DFT results

compound & symmetry & case & functional & remark & result \\
\hline
O2Si & P3121, No. 152 & α-quartz prototype, biaxial tensile loading, εxx = εyy, σzz = 0, z ⊥ (10-10) & r²SCAN & - & min. phonon freq. (22% biaxial strain, small-supercell q-points, excl. Γ acoustic modes, imaginary if < 0) 2.91 THz \\
reduced-density amorphous InGaZnO4 (ρ = 5.24 g cm⁻³) & - & O atom (neighbours Ga at 1.79 Å (which has 4 O), Ga at 1.79 Å (4 O); 2.98 Å from the defect) at an O vacancy (charge +2; the missing O was bonded to 2 In and 2 Zn; nearest metals Zn at 2.3 Å, Zn at 3.1 Å, In at 3.1 Å and In at 3.2 Å) & r2SCAN with half a core hole & such values missed their lab check; a learned potential made the glass & O K-edge XAS onset shift vs. the same atom in the defect-free structure -0.90 eV; defect-induced shift of the same atom's O K-edge absorption centroid -0.57 eV \\